First-principles data

diffusion of the Sc vacancy along the Σ3 (112)[1-10] symmetric tilt grain boundary in L12 Al3Sc
functional: DFT-PBEsol
remark: not checked against measurements
migration barrier along [1-10]: 1.44 eV
migration barrier along [11-1]: 2.64 eV
minimum migration barrier over directions, relative to the bulk value: -2.08 eV
migration barrier in the easiest direction minus the bulk's, plus the segregation energy: -2.47 eV